First-principles data

| formula | space group | theory | remark | highest-frequency Γ mode without LO–TO splitting [1/cm] |
|---|---|---|---|---|
| AgLiClBr | P3m1 | PBE+D3(BJ) | without LO-TO splitting | 305 |